Calculated properties

[PBE+D3(BJ)] trigonal Ge2P2Te in P-3m1: elastic modulus C33 = 87.80 GPa, elastic modulus C44 = 3.35 GPa
[HSE06@PBE] orthorhombic SnSi5 in Imm2: computed band gap = 0.86 eV
[MACE-MPA-0 (machine-learned potential)] TiCrC2 in R-3m, (10-10) surface, 3.4 Å film: surface formation energy = 2.64 J/m²
[DFT-r2SCAN] trigonal ordered Si0.5Ge0.25Sn0.25 in P3m1, (11-20) slab, 8.1 Å film, hydrogen-capped: VBM depth below vacuum = 4.79 eV
[DFT-PBE] InBP2 in R3m, Zn substituting for In, 1 in 7: N(E) within ~0.4 eV of EF = 0.127 states/eV per atom
[r2SCAN+rVV10] monoclinic W4S3O5 in Cm, isolated sheet, 1 layer (remark: doubtful): VBM depth below vacuum = 5.45 eV
[DFT-PBEsol] CdHgZnTe3 in Cm, (010) surface, 4.6 Å film: CBM depth below vacuum = 3.63 eV
[DFT-PBEsol] Cs2SnCl6 in Fm-3m, neutral H interstitial, 36-atom cell, from the pure elements (remark: doubtful: it includes the strain energy of another functional's geometry): ΔEf = 0.86 eV
[DFT (LDA)] orthorhombic GeSi5 in Imm2, (1 0 0) slab, 5.8 Å film, hydrogen-capped: CBM depth below vacuum = 3.58 eV
[PBE+D3(BJ)] monoclinic Bi3SbTe6 in Pm, isolated sheet, 2 layers (remark: doubtful): VBM depth below vacuum = 4.92 eV
[vdW-DF] monoclinic Mg2CdO3 in C2/m, phosphorus-on-oxygen substitution (next to 2 Cd and 4 Mg), 8.33% P (remark: doubtful): total spin magnetic moment of the cell = 0.500 μB, largest local magnetic moment (spin contribution) = 0.248 μB
[DFT (LDA)] magnesium iodide (MgI2), neutral vacancy on the magnesium sublattice in a sheet, 36-atom cell, I-rich (remark: doubtful: it includes the strain energy of another functional's geometry): ΔEf = 1.06 eV